reaction CO* → C* + O* on Ir(111) precovered with 3.9 CH per nm², 1.03 nm² cell by RPBE//rev-vdW-DF2 (remark: not checked against measurements) → reaction energy at infinite separation of the adsorbed species 2.04 eV
bimolecular gas-phase abstraction step Cl + SiH3N(CH3)2 → SiH2N(CH3)2 + HCl by CCSD(T)//ωB97X-D3(BJ) → reaction enthalpy ΔHr (298 K) -54.3 kJ/mol
aqueous Ga(OH)2(H2O)-OGa(OH)2(H2O) + H3PO4 reaction (Ga–O cleavage, Ga2O3 cluster model), 3 further explicit waters, etchant at 1 mol/L, a path on which the metal first binds the new group by PBE0-D3(BJ)/SMD//B3LYP-D4 (remark: this method missed its lab check; the change with temperature is unreliable; the metal has fewer neighbors than in many solids, so may react far more easily than its film; the metal may hold too few waters; ωB97M-V's barriers on metals are below measured ones; forms with a further bridge, which can be much lower, were left out) → log10 of the pseudo-first-order Eyring rate constant per bond in s⁻¹ at 80 °C and 1 mol/L etchant 8.7, log10 of the pseudo-first-order Eyring rate constant per bond in s⁻¹ at 160 °C and 1 mol/L etchant 8.9
fluorinated wurtzite ZnO(10-10), with 11.9 F per nm², band of the antisymmetric Zn-O stretch of O bonded to four Zn (mixed with the skeletal bend at Zn bonded to two F and two O; skeletal bend at Zn bonded to F and three O; 8 modes per cell), 1.3 nm² cell by r2SCAN+rVV10 → mean bond distance of the stretching bonds 1.954 Å, Cartesian interatomic force constant along the bond 6.7 eV/Å², contribution of the assigned motion to the band 56 %
La_Ga at the 180° domain wall parallel to (21-30) in hexagonal wurtzite GaN, an IDB* with a kink every 2½ cells, whose step moves those kinks, charge 0, one defect per 87 Å² of wall by LDA on r2SCAN+rVV10 geometries (remark: not checked against measurements) → migration barrier for the domain-wall step through the defect, easier direction 0.802 eV, domain-wall step barrier through the defect, harder direction 0.825 eV, overall barrier to wall passage through the defect, lower-barrier direction 1.351 eV, maximum cumulative energy rise as the domain wall passes the defect, harder direction 1.468 eV, total barrier to moving the same area of domain wall with no defect present 1.146 eV
amorphous Ga2O3, Ga atom (with a share of the trapped electrons; neighbours O at 1.95, 1.95, 2.04 and 2.05 Å; nearest metal Ga at 2.42 Å; 2.61 Å from the defect) at interstitial H (charge -1; as a hydroxyl; nearest metals Ga at 2.6 Å, Ga at 2.6 Å, Ga at 2.8 Å, Ga at 2.9 Å and Ga at 3.1 Å) by r2SCAN ΔSCF (remark: not checked against measurements; a learned potential made the glass; metals trap two of the electrons, and in HSE06 such forms are almost never as stable as charge +1; includes a lasting rearrangement of the glass; without the cell's charged background, about 0.2 eV higher per unit of positive charge) → ΔEB(Ga 2p) with respect to the pristine-film Ga average -0.72 eV
CH2CCHC(CH2)O(ads) → CH2C(O)CHCCH(ads) + H(ads) on the Mo(110) surface by harmonic transition-state theory on rev-vdW-DF2 (remark: this method missed its lab check on barriers) → log10 of the forward rate coefficient in s⁻¹ at 200 °C 10.1, log10 of the forward rate coefficient in s⁻¹ at 300 °C 10.6, log10 of the forward rate coefficient in s⁻¹ at 400 °C 11.0, log10 of the reverse rate constant in s⁻¹ at 300 °C, per site at unit coverages 3.3
TiSi2 in Fddd, F trapped at a vacancy of Si by PBEsol on rescaled r2SCAN geometries (remark: not checked against measurements) → log10 of the vacancy concentration per host atom required to trap 50% of the F at 100 °C -42.8, log10 of the vacancy concentration per host atom required to trap 50% of the F at 400 °C -23.9, log10 of the vacancy concentration per host atom required to trap 50% of the F at 800 °C -15.1
orthorhombic Al2CoY in Cmcm, orthorhombic, r2SCAN structure, axes a < c < b by r2SCAN + SOC → G/A (ballistic) across (001) 0.524 ×10¹⁵ S/m², G/A (ballistic) across (100) 0.632 ×10¹⁵ S/m², G/A (ballistic) across (010) 0.393 ×10¹⁵ S/m², G/A (ballistic) across (110) 0.613 ×10¹⁵ S/m², G/A (ballistic) across (101) 0.619 ×10¹⁵ S/m², G/A (ballistic) across (011) 0.513 ×10¹⁵ S/m²
gaseous HfCl(OEt)⁺, doublet, cation of: chloro(ethoxo)hafnium by ωB97X-D3(BJ) → ZPVE 1.960 eV
CH3 adsorbed on the clean anatase TiO2(101) surface, coverage 0.86 per nm², intact by rev-vdW-DF2//r2SCAN+rVV10 (remark: not checked against measurements; a self-trapped state could be lower; the gap nearly closes, so it's sensitive to the cell and method) → E_slab+ads − E_slab − E_ads,free -1.52 eV
α-cristobalite SiO2(101) with 4.9 single silanols per nm², reaction O-ZrCl3* + H → O-ZrCl2* + HCl (ligand's removal by a hydrogen atom; following O-H* + ZrCl4 → O-ZrCl3* + HCl; the grafted Zr is bonded to one O and one OH of the surface), 1.63 nm² cell by HSE06-D3(BJ)//r2SCAN+rVV10 → post-reaction slab LUMO (vs. vacuum, any volatile product removed) -2.42 eV
amorphous gallium zinc oxide (2:1 Ga:Zn) with one O replaced by F, at an O site originally bonded to Ga at 1.81 Å, Ga at 1.88 Å, Zn at 1.99 Å, Fermi level at the conduction band minimum, against ½F2 and ½O2 by DD-PBE0 (remark: a learned potential made the glass; not checked against measurements; one site in one model) → energy required to form the defect in charge state +1 0.70 eV, energy required to form the defect in charge state -1 -0.32 eV
intact Si–Si bond close to the Si4O5N2/Si(001) interface, 0.1 Å into the amorphous Si4O5N2 from interface 2, total charge 0, reaction: Si-Si + HF → Si-F + H-Si by RPBE (remark: one path at one site in one model; not checked against measurements) → ETS relative to neutral site + HF(g) 2.01 eV, relative energy of the final state (zero: separated neutral site and HF gas molecule) 1.26 eV
Mo3 cluster adsorbed on monolayer WSe2, lowest form found, unreacted with the surface by r2SCAN+rVV10 (remark: this method missed its lab check) → −E_form per atom of the adsorbed cluster, relative to isolated adatoms (positive = stable) 1.46 eV, E_form per atom (vs. bulk metal) 3.81 eV, mean adsorption energy per atom relative to free atoms (positive = exothermic) 2.18 eV
bare Ru(0001) versus amorphous Ta2O5 with 4.7 OH per nm², initial uptake of (benzene)(1,3-cyclohexadiene)ruthenium with no inhibitor, precursor at 10 Pa by transition-state theory on optB88-vdW//r2SCAN+rVV10 (no better than guessing on published processes) (remark: r2SCAN+rVV10 missed its lab check on sticking probabilities; first steps on ideal surfaces, not a film's selectivity; one patch of a glass that a learned potential made; the limits are for a further step that takes 1 s or no time; the slab has a lower form; this approach missed its lab check on selectivity; uptake on Ru(0001) may be too high; uptake on Ta2O5 may be too low) → lower bound on the uptake rate on Ru(0001) relative to that on Ta2O5 at 150 °C, as log10 0.0, lower bound on the uptake rate on Ru(0001) relative to that on Ta2O5 at 250 °C, as log10 0.0, lower bound on the uptake rate on Ru(0001) relative to that on Ta2O5 at 350 °C, as log10 0.1, upper limit of log10(R_Ru(0001)/R_Ta2O5) for uptake at 150 °C 9.0, upper limit of log10(R_Ru(0001)/R_Ta2O5) for uptake at 250 °C 10.9, upper limit of log10(R_Ru(0001)/R_Ta2O5) for uptake at 350 °C 12.2
the first transition state in the aqueous cleavage of the Si-O bond of Si(OH)3-OAl(OH)3⁻ (a cluster model of a silicate of Al) by HF2⁻, 3 further explicit waters, etchant at 1 mol/L, associative path; at this point: Si-F forms by B3LYP-D4/C-PCM (remark: continuum solvation is poor at so high a charge) → distance between the central Si and the leaving O 1.620 Å, imaginary frequency magnitude 160 cm⁻¹, length of the forming Si–F bond 2.085 Å, angle θ between the incipient bond and the bond to the leaving group (LG) 87 °
free-standing (201) slab of antipolar orthorhombic (Pbca) HfO2 with 7 cation layers, indexed on a 10.0 × 5.2 × 5.0 Å cell, bare by LDA on r2SCAN+rVV10 geometries (remark: not checked against measurements) → E_surf (mean of both faces) 1.84 J/m², excess energy over the monoclinic bulk crystal (space group P21/c) 635.4 meV per cation, total energy of the corresponding bulk phase relative to the bulk m-phase (P21/c) 28.9 meV per cation, absolute electrostatic potential energy difference between the vacuum regions on either side of the slab 0.01 eV
amorphous InGaZnO4 (cooled at 3 K/ps), Zn atom (bonded to 5 O; 3.75 Å from the defect) at an O vacancy holding one H (charge -1; as H on metal; the missing O was bonded to 2 In, 1 Ga and 1 Zn; nearest metals Zn at 1.7 Å, Ga at 1.7 Å, In at 2.0 Å, In at 2.3 Å and Zn at 3.2 Å) by LAK on r2SCAN geometries (remark: such values missed their lab check; a learned potential made the glass; it may ionize in a larger cell; metals trap two of the electrons, and in HSE06 such forms are almost never as stable as charge +1; the sign means little, as η is near 1) → ⁶⁷Zn quadrupolar coupling constant C_Q -13.1 MHz
cubic boron nitride, W(i) defect, in the lowest form on its migration path by HSE06 (remark: a rival form or path lies close; not checked against measurements) → lowest of the three principal elastic dipole components, charge +2, Fermi level pinned to the VBM (positive = lattice dilation) 26.6 eV, intermediate principal value of the elastic dipole tensor (positive = expansive) for charge state +2, Fermi level at the VBM 43.7 eV, most positive principal value of the elastic dipole tensor for charge state +2, Fermi level pinned at the VBM (positive for an expansive defect) 120.0 eV
decomposition of surface-bound CHNH to CH* and NH* on Ru/Si-terminated CsCl-type RuSi (110) by optB88-vdW//rev-vdW-DF2 (remark: the same calculation in rev-vdW-DF2 missed its lab check) → activation energy from the adsorbed reactant 1.21 eV
4H-SiC in P63mc, Li on Si's site, 4H polytype, quasi-cubic (k) Si site, neutral, 3 unpaired electrons, 1e20 defects/cm³ by PBEsol (partly with r2SCAN force constants) + T-matrix and Boltzmann transport (remark: the same calculation in r2SCAN missed its lab check; leaves out scattering by the defect's spin or reorientation; the change in the bonds probably reaches beyond the atoms calculated; from a small supercell, whose images affect the defect strongly) → avg. phonon-defect scattering rate (ΔIFC only, f = 2 THz) 0.79 ns⁻¹, avg. phonon-defect scattering rate (ΔIFC only, f = 3 THz) 5.2 ns⁻¹, avg. phonon-defect scattering rate (ΔIFC only, f = 4 THz) 90 ns⁻¹, avg. phonon-defect scattering rate (ΔIFC only, f = 6 THz) 78 ns⁻¹, avg. phonon-defect scattering rate (ΔIFC only, f = 8 THz) 150 ns⁻¹, avg. phonon-defect scattering rate (ΔIFC only, f = 12 THz) 140 ns⁻¹
monoclinic ZrO2 in P21/c, Ga on Zr's site, charge -1, no free-carrier scattering, 1e20 defects/cm³ by PBEsol (partly with r2SCAN force constants) + T-matrix and Boltzmann transport (remark: the same calculation in r2SCAN missed its lab check on dopants that give free carriers; the defect's scattering is probably a little low; the host's anharmonic force constants fit less well than usual) → mean defect-induced phonon scattering rate at 1.5 THz 2.3 ns⁻¹, mean defect-induced phonon scattering rate at 2 THz 8.5 ns⁻¹, mean defect-induced phonon scattering rate at 3 THz 79 ns⁻¹, mean defect-induced phonon scattering rate at 4 THz 87 ns⁻¹, mean defect-induced phonon scattering rate at 6 THz 79 ns⁻¹, mean defect-induced phonon scattering rate at 8 THz 110 ns⁻¹
the reaction SiH* → H* + Si* on Si-terminated HfSi(210) (axes b < c < a) by optB88-vdW//rev-vdW-DF2 (remark: not checked against measurements) → reaction energy at infinite separation of the adsorbed species -0.02 eV
aqueous cleavage of the Al-O bond of Al(OH)2(H2O)-OSi(OH)3 (a cluster model of a silicate of Al) by acetic acid, 3 further explicit waters, etchant at 1 mol/L, a path on which the metal first binds the new group by r2SCAN-D4/SMD//B3LYP-D4 (remark: this method missed its lab check; includes the metal's uptake of water; the metal may hold too few waters; forms with a further bridge, which can be much lower, were left out) → G_rel of the product complex (25 °C, reference: infinitely separated reactants) -7.0 kJ/mol
loss of one Cl atom from adsorbed AlCl3 to the Al/Ir-terminated IrAl(110) surface, leaving AlCl2* and Cl* by RPBE//rev-vdW-DF2 (remark: the saddle is mainly another motion than the bond's breaking) → activation energy from the adsorbed reactant 0.35 eV, TS energy vs. gas-phase reactant -0.72 eV
the gas-phase dissociative ionization e⁻ + WCl4(NH2) → WCl4⁺ + NH2 + 2 e⁻ by ωB97M-V//ωB97X-D3(BJ) (remark: not checked against measurements) → thermodynamic threshold (T = 0 K) 11.30 eV
dissociation of adsorbed OSiO into adsorbed SiO and an adsorbed O atom on Al-terminated γ-TiAl(110) by optB88-vdW//rev-vdW-DF2 (remark: the same calculation in rev-vdW-DF2 missed its lab check) → activation energy from the adsorbed reactant 0.32 eV
cubic AlZr3 in Pm-3m, cubic, N(i) defect by RPBE (remark: not checked against measurements) → defect formation energy relative to the lowest-energy N site at the Zr-rich limit where a native defect becomes spontaneous 0.00 eV, defect formation energy relative to the lowest-energy N site at the Al-rich limit where a native defect becomes spontaneous 0.00 eV, formation energy relative to the most stable N site, at the midpoint of the chemical potential range 0.00 eV
polar orthorhombic (Pca21) Hf0.5Zr0.5O2 with Ca on 3.12% of the cation sites and compensating vacancies on 1.56% of the O sites, (001) film at +2% biaxial strain, one quasi-random Zr16Hf15CaO63 cell, uniform polarization reversal with the polar and spacer layers swapping roles by r2SCAN+rVV10 (remark: not checked against measurements) → energy of the polarization-reversed state with respect to the starting state, for a fixed dopant arrangement 9.2 meV per formula unit, spontaneous polarization Ps (half the switched charge along c) 42.4 μC/cm2
polar orthorhombic (Pca21) ZrO2 with Fe on 18.8% of the cation sites and compensating vacancies on 4.69% of the O sites, stress-free, one quasi-random Zr26Fe6O61 cell by r2SCAN+rVV10 → effective number of nearest neighbors of Fe 5.1, average bond length lav of Fe 2.003 Å, effective number of nearest neighbors of Zr 6.5, average bond length lav of Zr 2.134 Å, effective number of nearest neighbors of O 3.3, average bond length lav of O 2.109 Å
β-Si3N4(0001) with mixed NH2 (6.0 per nm²) and NH (6.0 per nm²) termination, reaction N-H* + AlMe2(OiPr) → N-AlMe(OiPr)* + CH4 (first ligand exchange), 1.50 nm² cell by r2SCAN+rVV10 → transition-state interatomic distance of the H–C bond made in the reaction 1.43 Å, transition-state interatomic distance of the Al–N bond made in the reaction 1.89 Å, transition-state interatomic distance of the N–H bond broken in the reaction 1.35 Å, transition-state interatomic distance of the Al–C bond broken in the reaction 2.17 Å, lower bound on the magnitude of the imaginary frequency at the transition state 1372 cm⁻¹